gaseous La(dmp)3, dmp: 3-dimethylaminopropyl by PBE0-D3(BJ) -> molecular dipole 3.09 D, highest occupied molecular orbital eigenvalue, ε$_{HOMO}$ -4.58 eV, theoretical HOMO/LUMO gap, ΔE$_{H}$-L 4.22 eV, ZPE 1303.1 kJ mol⁻¹, S°(298 K) 720 J/(mol K), calculated harmonic wavenumber of the strongest IR absorption band 2971 cm-1
isolated Kr⁰–In⁰ atom pair, sign convention: + for a positive In end, state: lowest found by scalar-relativistic r²SCAN -> dipole moment function μ(R) at R = 0.7 Å -4.21 D, dipole moment function μ(R) at R = 0.8 Å -3.96 D, dipole moment function μ(R) at R = 0.9 Å -3.65 D, dipole moment function μ(R) at R = 1 Å -3.76 D, dipole moment function μ(R) at R = 1.1 Å -4.05 D, dipole moment function μ(R) at R = 1.2 Å -4.39 D
an isolated pair of neutral Ge and Xe atoms, lowest electronic state found, positive if the Xe end is positive by scalar-relativistic r²SCAN -> dipole moment function μ(R) at R = 0.7 Å 0.81 D, dipole moment function μ(R) at R = 0.8 Å 0.78 D, dipole moment function μ(R) at R = 0.9 Å 1.61 D, dipole moment function μ(R) at R = 1 Å 2.37 D, dipole moment function μ(R) at R = 1.1 Å 2.90 D, dipole moment function μ(R) at R = 1.2 Å 3.24 D
gaseous WOBr, name: bromooxotungsten by ωB97M-V without VV10//ωB97X-D3(BJ) -> μ$_{tot}$ 1.60 D
isolated Ar⁰–In⁰ atom pair, sign convention: + for a positive In end, state: lowest found by scalar-relativistic r²SCAN -> dipole moment function μ(R) at R = 3.25 Å -0.62 D
gaseous Hf(OSi(OSiH3)3)I3 by ωB97X-D3(BJ) -> μ$_{tot}$ 1.00 D
gaseous Sb(vinyl)Cl2 by PBE0-D3(BJ) -> molecular dipole 3.34 D, highest occupied molecular orbital eigenvalue, ε$_{HOMO}$ -7.75 eV, theoretical HOMO/LUMO gap, ΔE$_{H}$-L 5.90 eV, ZPE 115.7 kJ mol⁻¹, S°(298 K) 371 J/(mol K), calculated harmonic wavenumber of the strongest IR absorption band 352 cm-1
gaseous [Ba(OMe)2]2 by PBE0-D3(BJ) -> molecular dipole 8.85 D, highest occupied molecular orbital eigenvalue, ε$_{HOMO}$ -5.55 eV, theoretical HOMO/LUMO gap, ΔE$_{H}$-L 4.49 eV, ZPE 420.2 kJ mol⁻¹, S°(298 K) 630 J/(mol K), calculated harmonic wavenumber of the strongest IR absorption band 1171 cm-1
isolated He⁰–Hf⁰ atom pair, sign convention: + for a positive Hf end, state: lowest found by scalar-relativistic r²SCAN -> dipole moment function μ(R) at R = 0.35 Å 0.47 D, dipole moment function μ(R) at R = 0.4 Å 0.49 D, dipole moment function μ(R) at R = 0.45 Å 0.44 D, dipole moment function μ(R) at R = 0.5 Å 0.61 D, dipole moment function μ(R) at R = 0.6 Å 0.98 D, dipole moment function μ(R) at R = 0.7 Å 1.30 D
gaseous Hf(SiHCl2)Cl3 by ωB97X-D3(BJ) -> μ$_{tot}$ 1.98 D
isolated Rb⁰–Hg⁰ atom pair, sign convention: + for a positive Hg end, state: lowest found by scalar-relativistic r²SCAN -> dipole moment function μ(R) at R = 2.4 Å 1.77 D, dipole moment function μ(R) at R = 2.6 Å 1.39 D, dipole moment function μ(R) at R = 2.8 Å 0.87 D, dipole moment function μ(R) at R = 3 Å 0.39 D, dipole moment function μ(R) at R = 3.25 Å -0.09 D, dipole moment function μ(R) at R = 3.5 Å -0.45 D
gaseous GaMe2(OtBu), name: (tert-butoxo)dimethylgallium by ωB97M-V without VV10//ωB97X-D3(BJ) -> μ$_{tot}$ 1.38 D
gaseous ReF5 by PBE0-D3(BJ) -> molecular dipole 0.00 D, highest occupied molecular orbital eigenvalue, ε$_{HOMO}$ -8.24 eV, theoretical HOMO/LUMO gap, ΔE$_{H}$-L 4.25 eV, ZPE 29.5 kJ mol⁻¹, S°(298 K) 361 J/(mol K), calculated harmonic wavenumber of the strongest IR absorption band 661 cm-1
gaseous C2H5I, name: iodoethane by ωB97M-V without VV10//ωB97X-D3(BJ) -> μ$_{tot}$ 1.98 D
gaseous GaAsC12H28, the monomer of Ga2(C8H18As)2(Et)4 (C8H18As has SMILES CC(C)(C)[As-]C(C)(C)C), from the crystal with space group P2/c, 2 formula units per primitive cell, hypothetical packing copied from the In analogue by rev-vdW-DF2 -> total dipole moment μ$_{tot}$ 1.17 D, lowest normal-mode frequency (harmonic) 25 cm-1
an isolated pair of neutral Zn and Nb atoms, lowest electronic state found, positive if the Nb end is positive by scalar-relativistic r²SCAN -> dipole moment function μ(R) at R = 0.7 Å 3.81 D, dipole moment function μ(R) at R = 0.8 Å 4.23 D, dipole moment function μ(R) at R = 0.9 Å 4.57 D, dipole moment function μ(R) at R = 1 Å 5.61 D, dipole moment function μ(R) at R = 1.1 Å 5.42 D, dipole moment function μ(R) at R = 1.2 Å 5.14 D